DFT results

Within r²SCAN+rVV10, amorphous Zn34.2Sn5.9Ga5.5O54.3 (remark: a learned potential made the glass) is found to have a density of 5.785 g/cm³, a Young's modulus of 104 GPa, a mean coordination of the cations of 4.48, a mean bond length of 1.992 Å and a formation energy of -1.66 eV/atom.

Within r²SCAN, amorphous germanium-selenium-sulfur (42 at.% Ge, 18 at.% Se and 40 at.% S) (remark: a learned potential made the glass) is found to have a static dielectric constant of 13.6.

Within r²SCAN, amorphous germanium-antimony-selenium (31 at.% Ge, 13 at.% Sb and 56 at.% Se) (remark: a learned potential made the glass) is found to have a static dielectric constant of 18.0.

Within r²SCAN+rVV10, amorphous Al78Zr12Si10 oxide (remark: a learned potential made the glass) is found to have a density of 3.383 g/cm³, a Young's modulus of 140 GPa, a mean coordination of the cations of 4.77, a mean bond length of 1.850 Å and a formation energy of -3.23 eV/atom.

Within r²SCAN, amorphous In75Al17W8 oxide (remark: a learned potential made the glass) is found to have a static dielectric constant of 15.9.

Within r²SCAN, amorphous In24Al16O60 (remark: a learned potential made the glass) is found to have a static dielectric constant of 12.6.

a-Ta₂O₅-TiO₂ (molar ratio 46:54) was studied in r²SCAN+rVV10 (remark: a learned potential made the glass), where its density equals 6.440 g/cm³, its Young's modulus equals 95.3 GPa, its mean coordination of the cations equals 5.54, its mean bond length equals 1.939 Å and its formation energy equals -3.11 eV/atom.

amorphous germanium-tellurium-selenium (5 at.% Ge, 85 at.% Te and 10 at.% Se) was studied in r²SCAN+rVV10 (remark: a learned potential made the glass), where its density equals 5.582 g/cm³, its Young's modulus equals 18.4 GPa, its mean coordination equals 2.34 and its formation energy equals 0.0993 eV/atom.